Calculated properties

Crystal	Symmetry	Theory	Result
Al3AgSc6	P2_1/m	r2SCAN	nearest neighbours (Sc–Ag) 2.80 Å; nearest neighbours (Sc–Al) 2.87 Å; nearest neighbours (Sc–Sc) 3.03 Å
Pd5ScAs	P4/mmm	r2SCAN	nearest neighbours (Pd–As) 2.51 Å; nearest neighbours (Pd–Pd) 2.82 Å; nearest neighbours (Sc–Pd) 2.82 Å
Cs2ZrAg2Po4	C222	r2SCAN+rVV10	nearest neighbours (Zr–Po) 2.85 Å; nearest neighbours (Ag–Po) 2.89 Å; nearest neighbours (Cs–Po) 3.97 Å
InRbP2O7	P2_1/c	r2SCAN	nearest neighbours (P–O) 1.50 Å; nearest neighbours (In–O) 2.11 Å; nearest neighbours (Rb–O) 2.87 Å
FrNi2Se3	R-3m	r2SCAN+rVV10	nearest neighbours (Ni–Se) 2.31 Å; nearest neighbours (Fr–Ni) 3.54 Å
RbBa2Cr2F11	I4/mmm	r2SCAN+U	nearest neighbours (Cr–F) 1.90 Å; nearest neighbours (Ba–F) 2.77 Å; nearest neighbours (Rb–F) 3.05 Å
Sc3PTe	P2_1/m	r2SCAN	nearest neighbours (Sc–P) 2.61 Å; nearest neighbours (Sc–Te) 2.99 Å
InZn11Au	C2/m	r2SCAN	nearest neighbours (Zn–Zn) 2.50 Å; nearest neighbours (Au–Zn) 2.55 Å; nearest neighbours (Zn–In) 3.17 Å
AuTi2Zr	Ama2	r2SCAN	nearest neighbours (Zr–Ti) 2.59 Å; nearest neighbours (Ti–Ti) 2.64 Å; nearest neighbours (Ti–Au) 2.89 Å
CrMnMg14O16	Pmmm	r2SCAN+U	nearest neighbours (Mg–O) 2.03 Å; nearest neighbours (Cr–O) 2.08 Å; nearest neighbours (Mn–O) 2.11 Å
Zn7Ru9Sb8	Fm-3m	r2SCAN	nearest neighbours (Ru–Zn) 2.55 Å; nearest neighbours (Ru–Sb) 2.61 Å
CrLaSi	Pnma	r2SCAN	nearest neighbours (Cr–Si) 2.65 Å; nearest neighbours (La–Cr) 3.13 Å
Ti3TaC2N2	R-3m	r2SCAN	nearest neighbours (Ti–N) 2.13 Å; nearest neighbours (Ti–C) 2.14 Å; nearest neighbours (Ta–C) 2.20 Å
K2Pu2VS6	C2/m	r2SCAN+rVV10	nearest neighbours (V–S) 2.51 Å; nearest neighbours (Pu–S) 2.70 Å; nearest neighbours (K–S) 3.14 Å
C4H4ClN3	P2_1/c	r2SCAN+rVV10	nearest neighbours (H–N) 1.02 Å; nearest neighbours (C–H) 1.08 Å; nearest neighbours (C–N) 1.31 Å; nearest neighbours (C–Cl) 1.73 Å
Ir12Rh3Fe	P4/mmm	r2SCAN	nearest neighbours (Fe–Ir) 2.69 Å; nearest neighbours (Ir–Ir) 2.69 Å; nearest neighbours (Rh–Ir) 2.70 Å